{"compound": "Ni20Ga3B6", "space_group": "Fm-3m", "system": "Te in dilute solid solution", "method": "r2SCAN meta-GGA", "remark": "it replaces Ga; with a chemical potential of -1.01 eV for the replaced atom", "heat of solution from its element [eV]": 0.54}
{"compound": "CsEuBr3 (cesium europium bromide)", "space_group": "Pnma", "system": "(001) surface, 2 Br termination above Br, from the bulk band edges", "method": "HSE06 hybrid DFT", "ionization potential [eV]": 5.27}
{"compound": "(100) FeIn(AsO4)2 surface", "space_group": "I-4m2", "system": "2 O termination above FeInAs2O4", "method": "r2SCAN+U", "surface energy [J/m²]": 0.55}
{"compound": "(010) TmPdGa2 surface", "space_group": "Cmcm", "system": "Pd termination above 2 Ga", "method": "r2SCAN meta-GGA", "outer atoms move out from slab middle (Pd) [Å]": -0.27}